DFT results

1. Ca2GaSbO6 (C2/m, no. 12): HSE crystallographic density D_x 5.313 g/cm³, mean nearest-neighbor separation 2.040 angstrom, unit-cell edge length a 9.426 angstrom, b-axis length 5.463 angstrom, unit-cell edge length c 5.468 angstrom, cell angle beta (conventional cell) 125.3 degrees
2. silicon dioxide (SiO2) (P6322, no. 182): HSE theoretical electronic band gap 7.30 eV; vs lab value: SiO2 (amorphous, fused silica): band gap 9.0 eV (298 K)
3. BaMgAsH (P4/nmm, no. 129): HSE volume per atom 23.1 Å³/atom
4. nickel metasilicate (NiSiO3) (R-3, no. 148), under uniaxial strain of -2.25% in the [0001] direction: HSE (remark: without LO-TO splitting) ω_max(Γ) 817 cm-1